Simulation summary

1. fluorite-type ScH2 (Fm-3m), +3% biaxial strain in the (001) plane: DFT-PBEsol lowest ω_opt(Γ) (< 0 if imaginary) 968.9 cm^-1
2. rhombohedral Li2TaNbSe6 (R3): SevenNet-0 (machine-learned potential) lowest ω_opt(Γ) (< 0 if imaginary) 20.26 cm^-1
3. rhombohedral Sn3SiO8 (R-3), lattice fixed to that of Sn3GeO8: MACE-MPA-0 (machine-learned potential) lowest ω_opt(Γ) (< 0 if imaginary) 84.42 cm^-1
4. tetragonal MgCdTe2 (I-42d): DFT-PBEsol lowest ω_opt(Γ) (< 0 if imaginary) 39.05 cm^-1, average ε_∞ 6.884, long-wavelength refractive index n_∞ averaged over polarisation directions 2.624
5. rhombohedral GaBPSb (R3m): DFT-PBE lowest ω_opt(Γ) (< 0 if imaginary) 39.99 cm^-1
6. wurtzite indium arsenide, +2% [1-100] uniaxial strain: PBEsol+D3(BJ) lowest ω_opt(Γ) (< 0 if imaginary) 35.44 cm^-1
7. tetragonal TiWAl6 (P4/mmm): PET-MAD-S 1.6 (machine-learned potential) lowest ω_opt(Γ) (< 0 if imaginary) 131.8 cm^-1
8. ScInN2 (R-3m), -1% biaxial strain in the (0001) plane: MACE-MPA-0 (machine-learned potential) lowest ω_opt(Γ) (< 0 if imaginary) 89.77 cm^-1
9. cubic Sc2Ti2O7 (Fd-3m): DFT-PBEsol lowest ω_opt(Γ) (< 0 if imaginary) -123.4 cm^-1, average ε_∞ 6.625, long-wavelength refractive index n_∞ averaged over polarisation directions 2.574, birefringence Δn (n_e − n_o) 0.000
10. HfSSe, 2D sheet, uniaxial Δa/a_0 = +0.8%, with a the shortest lattice vector: DFT-PBEsol lowest ω_opt(Γ) (< 0 if imaginary) 106.8 cm^-1
11. tetragonal InAl2NSb2 (I-4m2): PET-OMat-S (machine-learned potential) lowest ω_opt(Γ) (< 0 if imaginary) 30.16 cm^-1
12. GeSi7 (Amm2), at 6 GPa: GFN1-xTB (tight binding) lowest ω_opt(Γ) (< 0 if imaginary) 64.50 cm^-1
13. omega-phase titanium, 8 GPa: DFT-PBEsol lowest ω_opt(Γ) (< 0 if imaginary) 142.0 cm^-1
14. tetragonal NaAgTe (P4/nmm): PET-OMAD-S (machine-learned potential) lowest ω_opt(Γ) (< 0 if imaginary) 27.62 cm^-1
15. Pb3MgSe4 (R-3m): DFT-PBE lowest ω_opt(Γ) (< 0 if imaginary) 37.11 cm^-1
16. orthorhombic Pb3ZrHf2O9 (Amm2): SevenNet-l3i5 (machine-learned potential) lowest ω_opt(Γ) (< 0 if imaginary) -58.88 cm^-1
17. rhombohedral SiSn (R-3m): MACE-MPA-0 (machine-learned potential) lowest ω_opt(Γ) (< 0 if imaginary) 67.71 cm^-1
18. trigonal Fe2Co7Mn (P3m1): PET-OMat-S (machine-learned potential) lowest ω_opt(Γ) (< 0 if imaginary) 44.11 cm^-1
19. PtCo2NiB4 (Pm): MACE-MPA-0 (machine-learned potential) lowest ω_opt(Γ) (< 0 if imaginary) 97.76 cm^-1
20. B2 AuZn (Pm-3m), +2% biaxial strain in the (001) plane: DFT-PBE lowest ω_opt(Γ) (< 0 if imaginary) 121.0 cm^-1
21. tetragonal SiGe3 (P-4m2), (001) plane strained biaxially by +3.6%, remaining dimensions unchanged: GFN1-xTB (tight binding) lowest ω_opt(Γ) (< 0 if imaginary) 80.38 cm^-1
22. MoSi2-type Hf2Cu (I4/mmm): PET-MAD-S 1.6 (machine-learned potential) lowest ω_opt(Γ) (< 0 if imaginary) 125.1 cm^-1
23. orthorhombic SiGe (Ama2): GFN1-xTB (tight binding) lowest ω_opt(Γ) (< 0 if imaginary) 59.09 cm^-1
24. rhombohedral MgGeN2 (magnesium germanium nitride) (R3m), -2% (0001) biaxial strain: DFT (LDA) (remark: doubtful) lowest ω_opt(Γ) (< 0 if imaginary) 154.4 cm^-1